Simulation summary

Formula; Symmetry; System; Method; Remark; Result
GaP₀.₃₇₅As₀.₆₂₅; P6₃mc; configurationally random alloy; r²SCAN; -; "mixing energy 5.6 meV per atom; regular solution parameter Ω 0.048 eV per shared site; theoretical density 4.89 g/cm^3; relative excess volume V^E/V_Vegard -0.1 %"
(311)-oriented half-Heusler LiAlSi surface; -; terminated by half a plane of Si over Al, from the bulk band edges; HSE; -; EA 3.75 eV
LaRhSi₂; Cmcm; Va(Si)[0] center, Wyckoff 4c, x = 0, y = 0.46, z = 0.25, silicon-rich; r²SCAN; -; defect formation enthalpy ΔH_f 1.60 eV
zircon-type ScPO4; I41/amd; interstitial Li; r²SCAN with HSE06 band edges; further charges may be stable; "no-phonon line energy for hole trapping by the defect in charge state 0 5.44 eV; Franck-Condon shift d_FC for capture of a hole by a center of charge 0 0.87 eV; mean phonon energy ħω for hole capture at q = 0 96 meV; lower-bound estimate of the Huang–Rhys parameter S for hole trapping in charge state 0 9.1; classical barrier for nonradiative hole capture in charge state 0 5.97 eV; photoluminescence peak energy for radiative recombination of a valence-band hole with the defect in charge state 0 4.57 eV"
ZnBe₂S₃; Fdd2; Zn(S) center, site 16b, x/a = 0.02, y/b = 0.08, z/c = 0.62; r²SCAN with HSE06 band edges; -; "number of unpaired electrons (q = +2) 0.00; number of unpaired electrons (q = +1) 1; number of unpaired electrons (q = 0) 0.00; number of unpaired electrons (q = -1) 1"
(100)-oriented BaSr₂TiO₅ surface; Immm; terminated by BaSr₂TiO₅ over BaSr₂TiO₅, from the bulk band edges; HSE; -; ionization energy 4.62 eV
cubic SrTiO₃; -; Ni(Ti) center; r²SCAN with HSE06 band edges; "further charges may be stable; The perfect crystal gains by a distortion that a defect or a carrier set off in another calculation, so it is probably unstable at 0 K, and these numbers are for the undistorted form"; "number of unpaired electrons (q = 0) 0.00; number of unpaired electrons (q = -1) 1; number of unpaired electrons (q = -2) 2"
Heusler ScPd2Al; Fm-3m; neutral Sc vacancy, Sc-rich; r²SCAN; -; "unrelaxed E_form 3.26 eV; net moment change 0.0 μB"
smithsonite (ZnCO₃); R3̄c; Va(Zn) center; r²SCAN with HSE06 band edges; further charges may be stable; "number of unpaired electrons (q = -1) 1; number of unpaired electrons (q = -2) 0.00"
InSbSe; Cm; As(Se) center, 2a position (0.42, 0, 0.74), optimal growth conditions for forming this defect; r²SCAN+rVV10 with HSE06 band edges; -; "energy of formation for net charge +1 with the electron chemical potential at the VBM 0.92 eV; energy of formation for net charge 0 with the electron chemical potential at the VBM 1.26 eV; energy of formation for net charge -1 with the electron chemical potential at the VBM 1.40 eV"
(001)-oriented Mg₂PdF₈ surface; C2/m; terminated by 2 F over MgF₂, from the bulk band edges; HSE; -; ionization energy 10.59 eV
(112̄0)-oriented ordered HgTe₀.₂Se₀.₈ surface; P3m1; terminated by Hg₅TeSe₄ over Hg₅TeSe₄; r²SCAN+rVV10; -; azimuthally averaged tensile surface stress 0.3 N/m